First-principles data

Crystal	Space group	System	Theory	Result
CaZn3Al	I4mm	(100) surface, 10.4 Å film	LDA	computed band gap 0.00 eV
InGa₂B₂P₅	R3m, #160	-	HSE	volume 17.7 Å³ per atom